Computed values

Crystal & System & Functional & Remark & Lattice thermal conductivity at 300 K with a boundary scattering length of 20 nm [W/m-K] & Lattice thermal conductivity at 300 K with a boundary scattering length of 100 nm [W/m-K] & Lattice thermal conductivity at 300 K with a boundary scattering length of 1000 nm [W/m-K] \\
\hline
4H-SiC & Zn_C, 4H structure, defect on C_h with net charge +1 and 3 unpaired electrons, carrier scattering not included, 1e20 defects per cm³, mean over crystal directions & r2SCAN + T-matrix and Boltzmann transport & this method missed its lab check on dopants that give free carriers; the defect's scattering is probably a little low; leaves out scattering by the defect's spin or reorientation & 24.2 & 50.3 & 83.9 \\